Calculated properties

substrate-free HfO₂ film with a thickness of 5 cation layers, cut parallel to the (111) plane of the polar Pca21 crystal, c as the polar axis, 2 O removed from each side per 45 Å² cell, 2 F added for every O removed / r²SCAN+rVV10 (remark: not checked against measurements; includes the effect of the field from its faces' net charge; it may have no barrier to the lower form; only metastable) / excess normal force per unit width per face along the 7.11 Å cell edge (positive in tension): 0.82 N/m / half the slab's total excess 2D stress perpendicular to the 7.11 Å lattice vector (tensile positive): 0.91 N/m / magnitude of the excess shear force per unit length per face along the 7.11 Å cell edge: 0.18 N/m